First-principles data

## HfVO4 in R-3m
LDA+U results
DOS near EF (about ±0.2 eV): 0.441 states/eV per atom
spin polarization around the Fermi energy: 99.72 %
largest single-site spin moment (m_max): 1.183 μB

## titanium ruthenium silicide TiRuSi in Pnma, strained +1.5% in shear between [001] and [010]
PET-OMat-S (machine-learned potential) results
strain energy: 0.872 meV per atom
shear stress σs: 1.311 GPa

## PtAsF, ultrathin sheet, +3% in-plane uniaxial strain perpendicular to the shortest lattice vector, other dimensions fixed
HSE06 hybrid DFT results
remark: doubtful
ionization potential: 6.72 eV

## HfVSi4 in Amm2
r2SCAN meta-GGA results
computed E_gap: 0.00 eV

## Ag in Fm-3m
DFT (PBE) results
bulk elastic modulus: 93 GPa
experimental value: bulk modulus = 103.6 GPa (fcc, 298 K)

## Ca-Hf-Cu-Hg compound CaHfCu₇Hg₃ in Pm
MACE-MPA-0 (machine-learned potential) results
atomic volume: 17.1 A^3/atom

## Ti3Co3Ge2Si in P-6
PET-OMat-S (machine-learned potential) results
remark: without LO-TO splitting
ω_max(Γ): 405 cm⁻¹

## GeSi₅N₈ in Pm, -4.5% biaxial (001) strain at constant perpendicular cell length
GFN1-xTB (tight binding) results
computed E_gap: 4.61 eV